crystal; symmetry; case; method; result
Cu4AuAgSn4; Pm; -; WC; density of states within about 0.2 eV of the Fermi level 0.351 states/eV per atom
Ca3SnO; Pm-3m; in the Sr3SnO lattice; DFT-HSE06; calculated band gap 0.60 eV
ordered Sn2.5Ge0.5C2; R3m; -; DFT-PBE; density of states within about 0.2 eV of the Fermi level 0.316 states/eV per atom
La2MnHfO6; P4/mmm; at 6 GPa; LAK; calculated band gap 0.00 eV